Crystal & Space group & Theory & Remark & Conduction-band effective mass [mₑ] \\
\hline
SnPt2S6 (tin platinum sulfide) & C2/m, #12 & r²SCAN+D3(BJ) & - & 0.62 \\
Li3HF2 & Immm, #71 & r²SCAN & - & 0.84 \\
HfSe2IBr & C2, #5 & BEEF-vdW & - & 0.95 \\
CsScS2 (cesium scandium sulfide) & R-3m, #166 & r²SCAN+rVV10 & - & 0.53 \\
CdPb3Sn2Se4Te2 & C2, #5 & HSE12s & doubtful & 0.20 \\
CsK2LiCl4 (cesium potassium lithium chloride) & Cmmm, #65 & LDA (VWN) & - & 0.43 \\
Zn2AsBr & I-42d, #122 & r²SCAN+D3(BJ) & - & 0.14 \\
KLiS (potassium lithium sulfide) & P-6m2, #187 & TASK & - & 0.44 \\